First-principles data

According to HSE06 hybrid DFT, a Cl substitutional on O (site 3 of 3) in lanthanum oxide LaO₂ [P1̄] (1 in 18) (remark: doubtful: the cell isn't fully relaxed) has a substitution energy of -1.26 eV.